DFT results

We ran r²SCAN+rVV10 on the reaction O-H* + O-AlEt2* → (O)2AlEt* + C2H6 (later ligand exchange; following O-H* + AlEt3 → O-AlEt2* + C2H6; the grafted Al is bonded to one O and one OH of the surface) on OH-covered a-SiO2 with 4.1 OH nm⁻² (1.45 nm² slab cell) (remark: one patch of a glass that a learned potential made) and found that its d(H–C) at the TS (bond formed) is 1.79 Å, its TS bond length of the O–H bond that is cleaved is 1.04 Å, its TS bond length of the Al–C bond that is cleaved is 2.05 Å and its lower limit of the transition-state imaginary frequency is 171 cm⁻¹. We ran r2SCAN on molecular O2 trapped interstitially in an amorphous In/Ga/Zn oxide, In:Ga:Zn = 1:2:1 (located by a void, where at net charge 0 it sits as triplet molecular O2, one O free of metal bonds and the other forming a 2.46 Å Zn–O bond, electron chemical potential at the CBM, gaseous O2 as reference state) (remark: a learned potential made the glass; not checked against measurements, and a related check on crystals missed; without dispersion; one site in one model) and found that its E_form, charge state 0 is 0.22 eV, its E_form, charge state -1 is -0.07 eV and its E_form, charge state -2 is -0.47 eV. We ran DD-r²SCAN on the nitrogen–nitrogen complex (N_{O}–N_{O}) in bixbyite indium sesquioxide (Ia-3) (most stable geometry for each charge state) (remark: the supercell may bias an open shell's anisotropy; not checked against measurements) and found that its (dE_f/dε_∥)_min over orientations, (001) biaxial strain, tension positive, q = +3, E_F = E_VBM is -191 meV/%, its (dE_f/dε_∥)_max over orientations, (001) biaxial strain, tension positive, q = +3, E_F = E_VBM is -102 meV/%, its rate of change of the formation energy with uniaxial-stress tensile strain along [110], q = +3, Fermi energy at the valence band edge, lowest value over orientations is -71 meV/% and its max ∂E_form/∂ε for [110] uniaxial stress, tension positive, maximum taken over orientations, charge state q = +3, ε_F = VBM is 1 meV/%. When Ni at the Σ3(112)[1-10] symmetric tilt GB in fcc Cu (substituted for Cu, areal solute concentration 1.6 atoms/nm²) is calculated with r2SCAN (remark: the solute's site lies off the boundary plane), the shortest Ni-Cu contact is 2.40 Å, the Ni solute Bader net charge is -0.11 e and the GB expansion along the plane normal, referenced to the clean GB is -0.01 Å.